- ferroelectric orthorhombic (Pca2_1) Hf0.5Zr0.5O2(001) sandwiched between RuAl(110) electrodes under short-circuit conditions, 8 cation planes thick, ordered alloy, CsCl-type RuAl strained to fit the film, abrupt single-domain model, polarization counted from cubic fluorite, with 1/2 F added for each outermost cation at its top interface, polarized toward the top interface: PBEsol with a finer k-mesh on r2SCAN+rVV10 geometries (remark: the same calculation in HSE06 missed its lab check) conduction-band offset from the electrode Fermi level (P away from the interface) 1.45 eV, conduction-band offset from the electrode Fermi level (P toward the interface) 1.89 eV, hole SBH at the interface on the tail side of the polarization vector 2.59 eV, hole Schottky barrier height with polarization pointing toward the interface 2.14 eV
- zero-bias junction of w-Al0.67Sc0.33N(0001) with Ti-terminated TiN(111) on both sides, 8 cation planes thick, ordered alloy with zigzag chains of the rarer cation, rock-salt TiN strained to fit the film, single domain, with In in place of all the outermost cations at its top interface, polarized away from the top interface: r2SCAN+rVV10 (remark: the same calculation in HSE06 missed its lab check; the electrode is strained by up to 5.6%; an interface reacted) conduction-band offset from the electrode Fermi level (P away from the interface) 1.94 eV, conduction-band offset from the electrode Fermi level (P toward the interface) 1.66 eV, hole SBH at the interface on the tail side of the polarization vector 1.25 eV, hole Schottky barrier height with polarization pointing toward the interface 1.52 eV
- short-circuited Ru(0001)/Pca2_1-Hf0.5Zr0.5O2(111)/Ru(0001) heterostructure, 6 cation planes thick, ordered alloy, hcp Ru strained to fit the film, abrupt single-domain model, polarization counted from cubic fluorite, with Sc in place of all the outermost cations and 1/2 O removed for each outermost cation at its top interface, polarized toward the top interface: r2SCAN+rVV10 (remark: the same calculation in HSE06 missed its lab check) conduction-band offset from the electrode Fermi level (P away from the interface) 1.80 eV, conduction-band offset from the electrode Fermi level (P toward the interface) 2.12 eV, hole SBH at the interface on the tail side of the polarization vector 2.75 eV, hole Schottky barrier height with polarization pointing toward the interface 2.44 eV
- wurtzite-phase Al0.67Sc0.33N (0001) layer between two grounded Ru (0001) contacts, 8 cation planes thick, ordered alloy with zigzag chains of the rarer cation, hcp Ru strained to fit the film, abrupt single-domain model, with 2/3 N added for each outermost cation at its top interface, polarized away from the top interface: PBEsol on r2SCAN+rVV10 geometries (remark: the same calculation in HSE06 missed its lab check) conduction-band offset from the electrode Fermi level (P away from the interface) 2.03 eV, conduction-band offset from the electrode Fermi level (P toward the interface) 1.32 eV, hole SBH at the interface on the tail side of the polarization vector 0.61 eV, hole Schottky barrier height with polarization pointing toward the interface 1.32 eV
- zero-bias junction of FE Hf0.5Zr0.5O2(001) (Pca2_1) with Ta-terminated TaN(111) on both sides, 8 cation planes thick, ordered alloy, rock-salt TaN strained to fit the film, abrupt single-domain model, polarization counted from cubic fluorite, with 1/2 H added for each outermost cation at its top interface, polarized away from the top interface: PBEsol on r2SCAN+rVV10 geometries (remark: the same calculation in HSE06 missed its lab check) conduction-band offset from the electrode Fermi level (P away from the interface) 0.75 eV, conduction-band offset from the electrode Fermi level (P toward the interface) 1.58 eV, hole SBH at the interface on the tail side of the polarization vector 3.32 eV, hole Schottky barrier height with polarization pointing toward the interface 2.48 eV
- (0001)-oriented wurtzite Ga0.67Sc0.33N between shorted (110)-oriented tungsten electrodes, 8 cation planes thick, ordered alloy with zigzag chains of the rarer cation, bcc W strained to fit the film, single domain: PBEsol on r2SCAN+rVV10 geometries (remark: the same calculation in HSE06 missed its lab check; an interface reacted) conduction-band offset from the electrode Fermi level (P away from the interface) 0.90 eV, conduction-band offset from the electrode Fermi level (P toward the interface) 1.53 eV, hole SBH at the interface on the tail side of the polarization vector 2.13 eV, hole Schottky barrier height with polarization pointing toward the interface 1.51 eV
- zero-bias (short-circuit) capacitor with Ru(0001) contacts on both faces of a P42/nmc ZrO2(100) layer, 8 cation planes thick, clamped to the polar phase's lattice, pseudocubic indices, fourfold axis in the plane along the polar phase's long axis, hcp Ru strained to fit the film, abrupt single-domain model: TASK on r2SCAN+rVV10 geometries (remark: the same calculation in HSE06 missed its lab check; the electrode is strained by up to 5.5%; the film's middle turned polar) two-interface average electron barrier Φe 1.81 eV, valence band offset to the electrode Fermi level, averaged over both interfaces 3.30 eV
- a shorted capacitor of polar (Pca21) ZrO2 (001) between W(110) electrodes, 8 cation planes thick, bcc W strained to fit the film, abrupt single-domain model, polarization counted from cubic fluorite, with 1/2 O removed and 1/2 F added for each outermost cation at its top interface, polarized away from the top interface: HSE06 band edges on the r2SCAN+rVV10 line-up (remark: this method missed its lab check) conduction-band offset from the electrode Fermi level (P away from the interface) 1.81 eV, conduction-band offset from the electrode Fermi level (P toward the interface) 2.32 eV, hole SBH at the interface on the tail side of the polarization vector 3.74 eV, hole Schottky barrier height with polarization pointing toward the interface 3.23 eV